With DFT-r2SCAN, we obtain for the (151) surface of Mn2Co3Ni in Cmmm a work function of 4.31 eV.

Measurements on ZrN (Fm-3m) find a formation enthalpy of -365.3 kJ/mol (298.15 K). With r2SCAN+rVV10, we obtain for hexagonal ZrN in P6₃/mmc, No. 194 a formation energy of -2.04 eV per atom.

When CdTe (P63mc) is measured, the density is 5.9 g/cm³ (wurtzite, 300 K). When CdTe (β, F-43m) is measured, the cohesive energy is 2.08 eV per atom (298 K). Calculations on hexagonal CdTe with r2SCAN+rVV10 yield a density of 5.75 g/cm³, an energy above competing phases of -289 meV/atom and a cohesive energy of 2.41 eV/atom.

With DFT-HSE06, we obtain for triclinic HfSn₃F₁₂ in P-1, No. 2 a computed least direct gap of 5.37 eV and a computed band gap with spin-orbit coupling of 5.23 eV.

With r2SCAN+rVV10, we obtain for the (0001) surface of CsLi3Ba4As3 in P-6m2 a work function of 2.01 eV.

Calculations on hexagonal CsSc₁₂Te₁₅ in P-62m, No. 189 with r2SCAN+rVV10 yield a volume of 31.3 Å³ per atom.

With DFT-r2SCAN, we obtain for the (100) surface of Sr2NdTaO6 in P21/c (remark: on (100), next to Nd, O and Sr) a barrier to splitting adsorbed H2 in r2SCAN of 0.06 eV and a transition-state energy for splitting H2 in r2SCAN of -0.08 eV.

With DFT-r2SCAN, we obtain for triclinic PdAlF₆ in P-1, No. 2 a formation energy of -2.60 eV per atom.

Calculations on the (01-12) surface of trigonal NiCuIn₃ in P3m1, No. 156 (non-spin-polarized) with r2SCAN+rVV10 yield a surface energy of 1.10 J/m².

Calculations on Er3O3SeCl in P4/nmm with vdW-DF-cx (remark: 4f levels left out) yield a computed band gap of 2.11 eV.

Calculations on Co3Al2Si in P-3m1 with DFT-r2SCAN yield a volume of 11.0 Å³ per atom.

Calculations on the (101) surface of tetragonal Sr₅Cu₂O₈ in I4/mmm, No. 139 with r2SCAN+U yield a surface energy of 0.90 J/m².

With r2SCAN+D4, we obtain for monoclinic HgV₂O₆ in C2/m, No. 12 a shear modulus of 34 GPa and a Young's modulus of 88 GPa.

Calculations on CsSi in C2/c with an optimally tuned hybrid with spin-orbit coupling yield a computed band gap of 2.53 eV.

Calculations on orthorhombic Pt₂AlSi in Pmn2₁, No. 31 with DFT-r2SCAN yield a bulk modulus of 186 GPa.

With HSE06+D3, we obtain for monoclinic Cu₂CdGeTe₃Se in Cm, No. 8 a computed band gap of 0.79 eV.

With RPBE, we obtain for the (001) surface of Co3Ni2Pt in C2/m (slab: large) an adsorption energy of O by RPBE of 1.23 eV.

Calculations on the (001) surface of orthorhombic KLiBa₂Th₄N₃F₁₃ in Cmmm, No. 65 with r2SCAN+rVV10 yield a semilocal ionisation energy of 1.87 eV and a semilocal electron affinity of -1.80 eV.

Calculations on the (010) surface of orthorhombic Y₃GeSi₄ in Amm2, No. 38 with RPBE yield an adsorption energy of N by RPBE of -0.29 eV.

Calculations on tetragonal CaY₂C₆ in I4/mmm, No. 139 with DFT-r2SCAN yield a magnetic moment of 0.00 μB per atom.

Calculations on orthorhombic Hf₃OsSi₃ in Cmcm, No. 63 with DFT-r2SCAN yield a formation energy of -0.85 eV per atom.

With DFT-r2SCAN, we obtain for tetragonal Mn₂Fe₃Sb₄ in P4₂/m, No. 84 an energy above competing phases of 120 meV/atom and a states at Fermi level of 0.54 per eV per atom.

With DFT-HSE06, we obtain for monoclinic Li₂BeB₄C₄ in P2₁/m, No. 11 a computed band gap of 1.19 eV.

Calculations on tetragonal Zn₂₆PdO₂₇ in I4/mmm, No. 139 with r2SCANh yield a volume of 9.7 Å³ per atom.